| Crystal | Symmetry | Theory | Result |
|---|---|---|---|
| C21H15N3O | P-1 | r2SCAN+rVV10 | average Bader charge of C 0.20 e; average Bader charge of H 0.07 e; average Bader charge of O -1.16 e; average Bader charge of N -1.31 e |
| ordered LaGa1.5Al0.5 | No. 69 | DFT (r2SCAN) | average Bader charge of La 1.45 e; average Bader charge of Ga -1.17 e; average Bader charge of Al 0.63 e |
| TiNb4Mn5 | No. 123 | DFT (r2SCAN) | average Bader charge of Ti 1.22 e; average Bader charge of Nb 0.70 e; average Bader charge of Mn -0.81 e |
| A15-type V3Ge | - | DFT (r2SCAN) | average Bader charge of V 0.47 e; average Bader charge of Ge -1.41 e |
| Na2Mn(NH2)4 | P21/c | DFT (r2SCAN) | average Bader charge of Na 0.87 e; average Bader charge of Mn 1.33 e; average Bader charge of N -1.40 e; average Bader charge of H 0.32 e |
| Rh2PtGa2 | No. 164 | DFT (r2SCAN) | average Bader charge of Rh -0.35 e; average Bader charge of Pt -0.75 e; average Bader charge of Ga 0.73 e |
| CaCoP | No. 12 | DFT (r2SCAN) | average Bader charge of Ca 1.39 e; average Bader charge of Co -0.33 e; average Bader charge of P -1.07 e |
| Zr5MnZn4 | No. 123 | DFT (r2SCAN) | average Bader charge of Zr 1.09 e; average Bader charge of Mn -1.00 e; average Bader charge of Zn -1.11 e |
| C14H14F6N2O6S2 | No. 2 | r2SCAN+rVV10 | average Bader charge of C 0.41 e; average Bader charge of H 0.17 e; average Bader charge of O -1.40 e; average Bader charge of N -1.36 e; average Bader charge of S 3.52 e; average Bader charge of F -0.68 e |
| TlCuMn2Cl6 | No. 15 | r2SCAN+U+rVV10 | average Bader charge of Tl 0.77 e; average Bader charge of Cu 0.68 e; average Bader charge of Mn 1.41 e; average Bader charge of Cl -0.71 e |
| Ca4SiAs | P4/mmm | DFT (r2SCAN) | average Bader charge of Ca 1.32 e; average Bader charge of Si -2.90 e; average Bader charge of As -2.38 e |
| IrCu2Al4 | No. 65 | DFT (r2SCAN) | average Bader charge of Ir -4.20 e; average Bader charge of Cu -1.56 e; average Bader charge of Al 1.83 e |
| Y3Al4Si2 | No. 189 | DFT (r2SCAN) | average Bader charge of Y 1.48 e; average Bader charge of Al 0.06 e; average Bader charge of Si -2.34 e |
| NbIr7 | No. 225 | DFT (r2SCAN) | average Bader charge of Nb 1.62 e; average Bader charge of Ir -0.23 e |
| Nb2Rh3Pd3 | Pmmm | DFT (r2SCAN) | average Bader charge of Nb 1.50 e; average Bader charge of Rh -0.51 e; average Bader charge of Pd -0.48 e |
| K2ZrAs2O6 | P-3m1 | DFT (r2SCAN) | average Bader charge of K 0.85 e; average Bader charge of Zr 2.72 e; average Bader charge of As 1.74 e; average Bader charge of O -1.31 e |
| Sc3Ir2Pd | No. 123 | DFT (r2SCAN) | average Bader charge of Sc 1.62 e; average Bader charge of Ir -1.75 e; average Bader charge of Pd -1.36 e |
| Ga11O15N | No. 1 | DFT (r2SCAN) | average Bader charge of Ga 1.96 e; average Bader charge of O -1.33 e; average Bader charge of N -1.65 e |
| Ca3IrCu | No. 59 | DFT (r2SCAN) | average Bader charge of Ca 1.25 e; average Bader charge of Ir -2.44 e; average Bader charge of Cu -1.32 e |
| TaS2Br | Cmcm | r2SCAN+rVV10 | average Bader charge of Ta 2.11 e; average Bader charge of S -0.81 e; average Bader charge of Br -0.49 e |
| KRuP | No. 129 | r2SCAN+rVV10 | average Bader charge of K 0.71 e; average Bader charge of Ru -0.06 e; average Bader charge of P -0.65 e |
| Co4AgGa5 | No. 123 | DFT (r2SCAN) | average Bader charge of Co -0.33 e; average Bader charge of Ag -0.20 e; average Bader charge of Ga 0.30 e |
| Ce2InGe2 | No. 127 | DFT (r2SCAN) | average Bader charge of Ce 1.35 e; average Bader charge of In -0.37 e; average Bader charge of Ge -1.17 e |
| SrNi2P2 | No. 139 | DFT (r2SCAN) | average Bader charge of Sr 1.43 e; average Bader charge of Ni 0.09 e; average Bader charge of P -0.80 e |
| ThRh2Ge2 | No. 139 | DFT (r2SCAN) | average Bader charge of Th 1.84 e; average Bader charge of Rh -0.68 e; average Bader charge of Ge -0.24 e |
| NbOF3 (niobium oxide trifluoride) | No. 19 | DFT (r2SCAN) | average Bader charge of Nb 3.04 e; average Bader charge of O -1.07 e; average Bader charge of F -0.66 e |
| Sr11Ru4O24 | No. 88 | DFT (r2SCAN) | average Bader charge of Sr 1.63 e; average Bader charge of Ru 2.31 e; average Bader charge of O -1.13 e |
| Er11In6Ge4 | No. 139 | DFT (r2SCAN) | average Bader charge of Er 1.45 e; average Bader charge of In -1.28 e; average Bader charge of Ge -2.07 e |
| Y2Ru5SiB2 | No. 127 | DFT (r2SCAN) | average Bader charge of Y 1.60 e; average Bader charge of Ru -0.51 e; average Bader charge of Si 0.17 e; average Bader charge of B -0.42 e |
| TlCuPdCl5 | C2/c | r2SCAN+U+rVV10 | average Bader charge of Tl 0.77 e; average Bader charge of Cu 0.74 e; average Bader charge of Pd 0.89 e; average Bader charge of Cl -0.48 e |
| LaSc4Zn5 | No. 123 | DFT (r2SCAN) | average Bader charge of La 0.99 e; average Bader charge of Sc 1.45 e; average Bader charge of Zn -1.35 e |
| Sc4MgAg5 | No. 123 | DFT (r2SCAN) | average Bader charge of Sc 1.55 e; average Bader charge of Mg 1.52 e; average Bader charge of Ag -1.54 e |